First-principles data

reaction Cu(CH3CH(CH2)CH3)* → Cu(CH3C(CH2)CH3)* + H* on Al/Cu-terminated η2-CuAl(001) (axes b < c < a)
functional: optB88-vdW//rev-vdW-DF2
remark: the same calculation in rev-vdW-DF2 missed its lab check; the barrier may be too low, as DFT didn't follow the whole path
activation barrier relative to the adsorbed reactant: 0.86 eV

reaction Rh(CH2CHCHCH2)(Cp)* → Rh(CH2CHCHCH2)* + (Cp)* on Rh(111) precovered with 12.7 H per nm², surface cell area 1.57 nm²
functional: RPBE//rev-vdW-DF2
remark: an adsorbate's ring lies on the surface, and has nearly left its metal; an adsorbed state may be short-lived; the reactant is unbound in this method, so this means little
activation barrier relative to the adsorbed reactant: 0.00 eV

the reaction CH2C(O)O* → CHC(O)O* + H* on Ir(100)
functional: optB88-vdW//rev-vdW-DF2
remark: the same calculation in rev-vdW-DF2 missed its lab check
activation barrier relative to the adsorbed reactant: 0.58 eV

AlHF* dissociation to AlF* + H* at the (111) surface of platinum
functional: RPBE//rev-vdW-DF2
remark: the saddle is mainly another motion than the bond's breaking
activation barrier relative to the adsorbed reactant: 0.05 eV

reaction MoH2(EtCp)2* → MoH2(cyclo[C(CH2CH2)CHCHCHCH])(EtCp)* + H* on Mo(110) precovered with 1.7 (EtCp) per nm², surface cell area 1.75 nm²
functional: optB88-vdW//rev-vdW-DF2
remark: the same calculation in rev-vdW-DF2 missed its lab check on clean surfaces' barriers; an adsorbate's ring lies on the surface, and has nearly left its metal
activation barrier relative to the adsorbed reactant: 1.33 eV

the reaction CH3NHCH2* → CH3NHCH* + H* on Co/Si-terminated CoSi2(110)
functional: optB88-vdW//rev-vdW-DF2
remark: the same calculation in rev-vdW-DF2 missed its lab check; the barrier may be too low, as DFT didn't follow the whole path
activation barrier relative to the adsorbed reactant: 1.27 eV

reaction HN(CH3)2* → N(CH3)2* + H* on Al-terminated γ-TiAl(110) precovered with 8.8 C per nm², surface cell area 1.37 nm²
functional: optB88-vdW//rev-vdW-DF2
remark: the same calculation in rev-vdW-DF2 missed its lab check on clean surfaces' barriers; the surface itself rearranges; the layer rearranges into a lower form than its reference; the layer has a lower arrangement that the search missed; counts from the reactant's rearranged layer; may include a further rebuilding of the surface; the layer is metastable
activation barrier relative to the adsorbed reactant: 0.41 eV

the reaction Ni(CH3C(O)CHC(CH2)O)* → Ni* + CH3C(O)CHC(CH2)O* on Al-terminated NiAl(100)
functional: rev-vdW-DF2
remark: this method missed its lab check
activation barrier relative to the adsorbed reactant: 0.95 eV

the reaction SiHCl3* → SiCl3* + H* on Si-terminated tetragonal MoSi2(112) precovered with 16.9 F per nm², 1.24 nm² cell
functional: r2SCAN+rVV10//rev-vdW-DF2
remark: the same calculation in rev-vdW-DF2 missed its lab check on clean surfaces' barriers; the surface itself rearranges; the layer has a lower arrangement that the search missed; the layer rearranges into a higher form than its reference, and a lower one may exist; may include a further rebuilding of the surface; further bonds break past the saddle
activation barrier relative to the adsorbed reactant: 3.71 eV

H transfer from adsorbed CH$_{2}$CNH to the Ni/Si-terminated NiSi(010) surface (unit cell with b < a < c) to give CH$_{2}$CN* and H*
functional: rev-vdW-DF2
remark: this method missed its lab check
activation barrier relative to the adsorbed reactant: 1.37 eV
saddle-point energy with respect to the gaseous reactant: -1.48 eV

the reaction [CH3][N]1[SiH]2[N]([CH3])[C]12[CH3]* → [CH3][N]1[Si]2[N]([CH3])[C]12[CH3]* + H* on Ni(111)
functional: r2SCAN+rVV10//rev-vdW-DF2
remark: the same calculation in rev-vdW-DF2 missed its lab check; it probably has a faster way to split
activation barrier relative to the adsorbed reactant: 0.05 eV
saddle-point energy with respect to the gaseous reactant: -3.85 eV

the reaction Ru(Me-amd)2(CO)2* → Ru(Me-amd)(CO)2* + Me-amd* on Ru(10-15) precovered with 1.8 Me-amd per nm², 1.69 nm² cell, Me-amd: N,N'-dimethylacetamidinate
functional: RPBE//rev-vdW-DF2
remark: the barrier may be far too high, as the path may not begin at the reactant's lowest pose; the reactant is unbound in this method, so this means little; the top lies below the separated reactants or products
activation barrier relative to the adsorbed reactant: -0.07 eV

CH$_{3}$CH(ads) → CH$_{3}$(ads) + CH(ads) on Al-terminated ZrAl3-type ZrAl$_{3}$(110)
functional: rev-vdW-DF2
remark: this method missed its lab check
activation barrier relative to the adsorbed reactant: 1.82 eV

SiHBr$_{3}$(ads) → SiBr$_{3}$(ads) + H(ads) on C54-TiSi$_{2}$(131) (Si/Ti termination, a < b < c)
functional: r2SCAN+rVV10//rev-vdW-DF2
remark: the same calculation in rev-vdW-DF2 missed its lab check; it probably has a faster way to split
activation barrier relative to the adsorbed reactant: 0.11 eV
saddle-point energy with respect to the gaseous reactant: -1.10 eV

the reaction SiH3N(CH3)2* → SiH2N(CH3)2* + H* on Ni-terminated δ-Ni2Si(100) (axes b < a < c) precovered with 5.7 Cl per nm², 1.05 nm² cell
functional: rev-vdW-DF2
remark: this method missed its lab check on clean surfaces' barriers; the layer rearranges into a higher form than its reference, and a lower one may exist; it may split as it lands
activation barrier relative to the adsorbed reactant: 0.00 eV

reaction Ru(acac)3* → Ru(CH3C(O)CC(CH3)O)(acac)2* + H* on Al-terminated RuAl(100) precovered with 1.9 CH3CH(CH2)CH3 per nm², 1.61 nm² cell, acac: acetylacetonate
functional: optB88-vdW//rev-vdW-DF2
remark: the same calculation in rev-vdW-DF2 missed its lab check on clean surfaces' barriers
activation barrier relative to the adsorbed reactant: 2.32 eV
coverage-induced shift of the transition-state energy from its clean-surface value, both relative to the gas phase: -0.08 eV